reaction Hf(N(CH3)2)(Cp)* → Hf(Cp)* + N(CH3)2* on Si-terminated HfSi(210) (axes b < c < a)
functional: optB88-vdW//rev-vdW-DF2
remark: the same calculation in rev-vdW-DF2 missed its lab check
activation barrier from the adsorbed reactant: 1.61 eV